DFT results

With transition-state theory on rev-vdW-DF2//r2SCAN+rVV10 (no better than guessing on published processes), we obtain for the initial uptake of tricarbonyl(trimethylenemethane)ruthenium after the inhibitor aniline (100 Pa; a layer with a one-molecule gap in each cell wherever it stays) on bare tungsten(110) versus amorphous SiO2, OH coverage 4.1 nm⁻² (precursor at 10 Pa) (remark: this method missed its lab check on sticking probabilities; first steps on ideal surfaces, not a film's selectivity; one patch of a glass that a learned potential made; the reference surface relaxed to a lower form; the slab has a lower form; this approach missed its lab check on selectivity; uptake on W(110) may be too high) a lg of the substrate-to-substrate uptake rate ratio, W(110) divided by SiO2, T = 150 °C of 8.7.
Calculations on SiH3(NMe2) adsorbed on TiN(111), with a full layer of O in the places of the next N (coverage 1.08 per nm², intact) with r2SCAN+rVV10 (remark: not checked against measurements; an idealized termination; a bond of the surface opens) yield an Ead (negative values indicate attraction to the surface) of -0.97 eV.
Calculations on LaRhZn [Pnma] (r2SCAN structure, axes b < a < c) with PBEsol yield a ρλ along the a axis at constant λ of 29.4 ×10⁻¹⁶ Ω m², a ρλ along the b axis at constant λ of 16.4 ×10⁻¹⁶ Ω m², a ρλ along the c axis at constant λ of 33.4 ×10⁻¹⁶ Ω m² and a ρλ (constant λ, from direction-averaged σ) of 24.0 ×10⁻¹⁶ Ω m².
With PW6B95-D3(BJ)//ωB97X-D3(BJ), we obtain for the gas-phase abstraction Ir(EtCp)(chd) + OH → Ir(cyclo[C(CHCH3)CHCHCHCH])(chd) + H2O (chd: 1,3-cyclohexadiene) (remark: the same calculation in ωB97M-V missed its lab check on transition metals' reaction enthalpies) a ΔH_rxn at 298 K of -119.1 kJ mol⁻¹.
With PBE0-D3(BJ)//ωB97X-D3(BJ), we obtain for the gas-phase dissociative electron attachment e⁻ + Zn(NMe2) → Zn + NMe2⁻ (remark: not checked against measurements) a thermochemical reaction threshold ΔE(0 K) of -0.03 eV.
Calculations on a free-standing (111) film of 2 cation layers cut from polar orthorhombic (Pca21) Hf0.5Zr0.5O2 (polar axis c, Hf and Zr in alternate planes, with 1 × (F⁻ added on the positive face and O replaced by F on the negative face) per 45 Å² cell) with r2SCAN+rVV10 (remark: not checked against measurements) yield a mean d(M–F_2c) at the P⁻ surface of 2.17 angstrom, a Bader charge averaged over F atoms bound to 2 cations on the face with negative polarization charge of -0.78 e, a mean d(M–O_2c) at the P⁻ surface of 1.99 angstrom, a Bader charge averaged over O atoms bound to 2 cations on the face with negative polarization charge of -1.26 e, a mean d(M–O_3c) at the P⁻ surface of 2.15 angstrom and a Bader charge averaged over O atoms bound to 3 cations on the face with negative polarization charge of -1.33 e.
Calculations on gaseous SiHCl2I (name: dichloroiodosilane) with ωB97M-V//ωB97X-D3(BJ) yield a proportion of Si 3p character in the extra electron's orbital in the optimised anion structure of 27 %, a proportion of I 5p character in the extra electron's orbital in the optimised anion structure of 26 %, a proportion of Si 3s character in the extra electron's orbital in the optimised anion structure of 23 %, a proportion of Cl 3p character in the extra electron's orbital in the optimised anion structure of 17 % and an rms radius of the anion orbital holding the extra electron after geometry relaxation of 2.3 angstrom.
With RPA, we obtain for Mo(110) under a methylated silica monolayer that faces it with 2 metal-bound oxygens and 2 hydroxyl groups per Si8O12 cell (a model of a low-k dielectric) (remark: not checked against measurements; an idealized interface; sensitive to the k-points) an energy gained as the hydroxylated monolayer bonds to the metal and releases H2 (positive if favorable) of 0.598 J/m².
With transition-state theory on rev-vdW-DF2//r2SCAN+rVV10, we obtain for the reaction Hf(OtBu)4 → Hf(OtBu)3* + OtBu* (Hf(OtBu)4 = tetrakis(tert-butoxo)hafnium) at a full inhibitor layer of trimethoxy(propyl)silane (bound by Si(nPr)(OMe)3 → SiC6H15O3* + ½ H2; 1.9 per nm²) on pristine Ru(0001) (1.57 nm² cell, gas at 10 Pa) (remark: not checked against measurements; from a constrained structure, not a true saddle; the final products' energy is unknown; the inhibitors move aside, over an unknown barrier; with estimated vibrations) a log10 of the site-normalised net rate (s⁻¹) at 150 °C, parallel reactions not considered of -42.9, a log10 of the site-normalised net rate (s⁻¹) at 250 °C, parallel reactions not considered of -35.7 and a log10 of the site-normalised net rate (s⁻¹) at 350 °C, parallel reactions not considered of -30.8.
Calculations on the helium–silicon neutral-atom pair in isolation (lowest electronic state found, head-on collision, by centre-of-mass energy) with scalar-relativistic CCSD(T) (remark: not checked against measurements) yield a turning-point distance for a collision energy of 1 eV of 1.581 angstrom, a turning-point distance for a collision energy of 3 eV of 1.253 angstrom, a turning-point distance for a collision energy of 10 eV of 0.975 angstrom, a turning-point distance for a collision energy of 30 eV of 0.754 angstrom, a turning-point distance for a collision energy of 100 eV of 0.523 angstrom and a turning-point distance for a collision energy of 300 eV of 0.3162 angstrom.
With ωB97X-D3(BJ), we obtain for gaseous SbH2(SH)⁻ (doublet, anion of: dihydrido(sulfanyl)antimony) a Hirshfeld charge of the antimony atom of -0.24 e, a Hirshfeld charge of each terminal hydrogen attached directly to the central antimony of -0.09 e, a Hirshfeld partial charge of the hydrosulfido ligand of -0.57 e, a Hirshfeld atomic spin population of antimony of 0.67, a Hirshfeld spin population on each terminal H atom bonded to the central Sb of 0.01 and a Hirshfeld spin population on the sulfanyl ligand of 0.30.
Calculations on the surface reaction CH* → C* + H* over the Si-terminated (110) plane of Mo5Si3 with optB88-vdW//rev-vdW-DF2 (remark: the same calculation in rev-vdW-DF2 missed its lab check) yield a forward barrier Ea,fwd, referenced to the adsorbed reactant of 1.58 eV.